{"formula": "tetragonal SrMgPd₅P₂", "sg": "P4/mmm", "case": "neutral antisite Mg on the Sr sublattice (Mg_Sr), supercell of 36 atoms", "xc": "HSE06", "N(E) within ~0.4 eV of EF [states/eV per atom]": 0.216}
{"formula": "monoclinic Ca₂Ir₂Al₃", "sg": "C2/m", "case": "neutral Ca vacancy (V_Ca), supercell of 28 atoms", "xc": "HSE06", "N(E) within ~0.4 eV of EF [states/eV per atom]": 0.386}
{"formula": "hexagonal ZrMo₆P₄", "sg": "P6̄m2", "xc": "r²SCAN", "N(E) within ~0.4 eV of EF [states/eV per atom]": 0.650}
{"formula": "trigonal TiNi₂Si₆", "sg": "P3̄m1", "case": "substitutional Hf on the Ti site (Hf_Ti), 1 of 4 replaced", "xc": "SOGGA", "N(E) within ~0.4 eV of EF [states/eV per atom]": 0.375}
{"formula": "tetragonal CaPt₇Sb₂P₂", "sg": "I4/mmm", "xc": "r²SCAN+SOC", "N(E) within ~0.4 eV of EF [states/eV per atom]": 0.351}
{"formula": "monoclinic Ca₂Ir₂GaAl", "sg": "C2/c", "case": "substitutional Au on the Ir site (Au_Ir), 1 of 8 replaced", "xc": "optPBE-vdW", "N(E) within ~0.4 eV of EF [states/eV per atom]": 0.440}
{"formula": "rhombohedral Ta₂RuCoSi₂", "sg": "R3̄m", "case": "neutral Ru self-interstitial (Ruᵢ), supercell of 24 atoms", "xc": "r²SCAN", "N(E) within ~0.4 eV of EF [states/eV per atom]": 0.417}
{"formula": "orthorhombic TiNbMo₆", "sg": "Amm2", "xc": "HSE06", "N(E) within ~0.4 eV of EF [states/eV per atom]": 0.534}
{"formula": "Ti2Ni9Sb", "sg": "P4/mmm", "case": "neutral Ni vacancy (site 2 of 4), 48-atom cell", "xc": "PBEsol", "N(E) within ~0.4 eV of EF [states/eV per atom]": 0.503}
{"formula": "tetragonal TaPd₉Sb₂", "sg": "P4/mmm", "case": "substitutional Zn on the Pd site (Zn_Pd) (site 1 of 4), 5.56% Zn substitution", "xc": "PBEsol", "N(E) within ~0.4 eV of EF [states/eV per atom]": 0.673}
{"formula": "orthorhombic TaNb₅As₃P₃", "sg": "Imm2", "case": "neutral P vacancy (V_P) (site 1 of 3), supercell of 48 atoms", "xc": "r²SCAN", "N(E) within ~0.4 eV of EF [states/eV per atom]": 0.304}
{"formula": "orthorhombic CaMgLaPt₂", "sg": "F222", "xc": "PBEsol", "N(E) within ~0.4 eV of EF [states/eV per atom]": 0.539, "ΔH_mix relative to Mg₂LaPt₂ (I4/mmm) and Ca₂LaPt₂ (I4/mmm) [meV/atom]": 6.833}
{"formula": "MgPd3Au12", "sg": "P4/mmm", "case": "Pt substituting for Pd (site 2 of 2), 1 in 6", "xc": "optPBE-vdW", "N(E) within ~0.4 eV of EF [states/eV per atom]": 0.343}
{"formula": "hexagonal Ba₂PdCuP₂", "sg": "P6̄m2", "xc": "r²SCAN", "remark": "doubtful", "N(E) within ~0.4 eV of EF [states/eV per atom]": 0.287}
{"formula": "orthorhombic Zr₂Rh₂InGa", "sg": "Amm2", "xc": "HSE06", "N(E) within ~0.4 eV of EF [states/eV per atom]": 0.542}
{"formula": "orthorhombic Cu₃ZnAl₂", "sg": "Imma", "xc": "HSE06", "N(E) within ~0.4 eV of EF [states/eV per atom]": 0.141}